## Al2CoIr (P4/mmm)
DFT (PBEsol) results
formation enthalpy: -0.77 eV atom⁻¹

## MgAgO2 (Cmmm)
revTPSS results
remark: doubtful: it includes the strain energy of another functional's geometry
formation enthalpy: -1.34 eV atom⁻¹

## OsHBr4Cl2 (P-1)
r²SCAN+D3(BJ) results
formation enthalpy: -0.47 eV atom⁻¹

## Na2KP (Pmmn)
PBEsol+D3(BJ) results
remark: doubtful: it includes the strain energy of another functional's geometry
formation enthalpy: -0.35 eV atom⁻¹